Computed values

Q: What does HSE06 give for the complex formed by an O interstitial and an interstitial H atom in HfO4Zr [Pc] (ordered alloy, ground-state structure in each charge state) (remark: not checked against measurements)?
A: The (-3/-1) thermodynamic transition level above the valence band edge is 4.22 eV, the shift per unit pressure of the (-1/-3) defect level measured from the valence band edge, ET − EV is 5 meV/GPa and the pressure coefficient of EC − ε(-1/-3) is 6 meV/GPa.

Q: What does one-shot HSE06 on r2SCAN+rVV10 orbitals and geometries give for a free-standing (001) film of 6 cation layers cut from antipolar orthorhombic (Pbca) ZrO2 (indexed on a 10.1 × 5.3 × 5.1 Å cell, at -1.5% biaxial strain, bare) (remark: not checked against measurements; the k-mesh can miss a band edge)?
A: The ionization energy averaged over both surfaces is 7.67 eV, the electron affinity E_vac − EC (avg. of both sides) is 2.65 eV and the computed band gap Eg (counting any surface states) is 5.02 eV.

Q: What does rev-vdW-DF2 give for CH2CCCHCHCH(ads) on Rh(211) (remark: this method missed its lab check)?
A: The ΔEf [CH4(g)/H2(g) reference] is 5.11 eV.

Task: estimate the r2SCAN result for silicon (space group Fd-3m) substitutionally doped with arsenic to 3.9×10²⁰ atoms/cm³ (0.781 atomic percent) (periodic dopants in charge state q = 0, undoped lattice parameters from r2SCAN, w/o SOC) (remark: not checked against measurements).
Answer: Fermi energy EF above the conduction-band minimum (CBM) 0.156 eV

Task: estimate the HISS result for an O vacancy with added NH near the interface of amorphous Al2O3 on bixbyite In2O3(001) (site in bixbyite In2O3, depth 0.0 Å, origin at interface 1) (remark: one site in one model; a metastable level in HSE06; the same calculation in HSE06 missed its lab check).
Answer: (+2/+1) charge-transition level measured from the valence-band top of bixbyite In2O3 1.33 eV and (+1/0) charge-transition level measured from the valence-band top of bixbyite In2O3 1.28 eV

Q: What does rev-vdW-DF2 give for adsorbed Hf(HI)(NH)I on Hf/N-terminated HfN(100) (remark: the program warned about an electronic state; some starts fell apart, so it may be short-lived)?
A: The Hf–N bond length in the adsorbate is 1.97 Å and the N–H bond length in the adsorbate is 1.02 Å.

Q: What does r2SCAN+rVV10 give for (Mg, Si)-codoped w-GaN with Mg on 4.17% and Si on 4.17% of cation sites (zero pressure, one Ga44Mg2Si2N48 SQS)?
A: The mass density is 5.909 g/cm^3, the effective polar phonon frequency (⊥ c) is 560 cm^-1 and the effective IR-active phonon frequency for E ∥ c is 537 cm^-1.

Task: estimate the r2SCAN+rVV10 result for antipolar Pbca Hf0.5Zr0.5O2 co-doped with 3.12% Y and 3.12% Ga on the cation sublattice and charge-compensated by 1.56% vacancies on the O sublattice (zero pressure, one Hf15Zr15YGaO63 SQS).
Answer: V per cation 33.35 Å³

Task: estimate the scalar-relativistic PBE0 result for an isolated Mg⁰–Zr⁰ atom pair (collision: head-on, energy: CM frame, electronic state: lowest found) (remark: not checked against measurements).
Answer: distance of closest approach at 1 eV 2.204 Å, distance of closest approach at 3 eV 1.967 Å, distance of closest approach at 10 eV 1.616 Å, distance of closest approach at 30 eV 1.308 Å, distance of closest approach at 100 eV 0.993 Å and distance of closest approach at 300 eV 0.717 Å

Q: What does PBEsol on r2SCAN geometries give for an Ru atom dissolved interstitially in amorphous SiBCN with 8% H content (ensemble mean over amorphous models, lowest-energy site in each) (remark: not checked against measurements; the glass is a bond-switching model; the guest binds to a flaw of the glass in some cells; this method may prefer other sites)?
A: The (-1/0) thermodynamic transition level above the valence band edge is 1.95 eV.

Q: What does r2SCAN give for B substitution for Si at the (113) TB of C54 TiSi2 (substituting on the most open Si site, one solute atom per 0.72 nm², with a the shortest axis and c the longest) (remark: not checked against measurements; the solute relaxes over 1 Å off that site)?
A: The ΔE_seg from a substitutional site in bulk TiSi2 (negative = attractive) is -0.83 eV.

Q: What does RPBE + transition-state theory with a kT/h prefactor give for regular Al-O bonding site near the all-amorphous interface of Al2O3 on InGa3Zn2O8 (1.9 Å into the amorphous Al2O3 from interface 1, total charge 0, reaction: Al-O + H2 → Al-H + H-O) (remark: one path at one site in one model; the bonds that change differ from those named; not checked against measurements)?
A: The lg(kf/s⁻¹), ZPE-corrected, at 125 °C is 2.1 and the lg(kf/s⁻¹), ZPE-corrected, at 400 °C is 6.8.

Q: What does r2SCAN give for Cl substituting for Si at the coincidence interface of Si-terminated CoSi2(111) with Ru(0001) (most stable site, one solute atom per 0.86 nm², matched at 7:13 surface cells, rotated by 5.2°, Ru strained by 2% and 2%) (remark: an idealized interface, with no sites tried inside the Ru)?
A: The closest Cl-Co separation at the solute atom is 2.19 Å, the closest Cl-Ru separation at the solute atom is 2.24 Å, the closest Cl-Si separation at the solute atom is 2.71 Å, the Bader charge of the chlorine solute is -0.59 e and the Voronoi volume VV of solute Cl is 13.9 Å³.

Task: estimate the r2SCAN + T-matrix result for a Pt-for-Si substitution in β-N4Si3 (charge state -4, Pt relaxed off-center) (remark: not checked against measurements; the defect's scattering is probably a little low; a weak resonance can come from the cell's size; this method makes the pure crystal's conductivity far too high).
Answer: ν_res for phonon scattering 2.3 THz

Q: What does r2SCAN with semicore states give for an O atom (bonded to 3 In at 2.10 to 2.19 Å) in am-In2O3 (defect-free quenched configuration #2) (remark: such values missed their lab check; a learned potential made the glass)?
A: The ¹⁷O quadrupole coupling constant (C_Q) is 4.01 MHz.

Q: What does transition-state theory with Eckart tunneling on r2SCAN-D4//ωB97X-D3(BJ) give for the gas-phase reaction MoOCl4 + SiF(OSiH3)3 → Mo(OSi(OSiH3)3)Cl4F (second reactant: a molecular model of a fluoride; surface modeled: silica) (remark: not checked against measurements)?
A: The log10(k∞/cm³ molecule⁻¹ s⁻¹) at 100 °C is -32.0, the log10(k∞/cm³ molecule⁻¹ s⁻¹) at 200 °C is -28.7, the log10(k∞/cm³ molecule⁻¹ s⁻¹) at 300 °C is -26.6 and the log10(k∞/cm³ molecule⁻¹ s⁻¹) at 400 °C is -25.0.